First-principles data

We ran PET-MAD-S 1.6 (machine-learned potential) on Ti<sub>4</sub>CN<sub>2</sub> [I4/mmm] (remark: without LO-TO splitting) and found that its top zone-centre optical mode is 704 cm-1.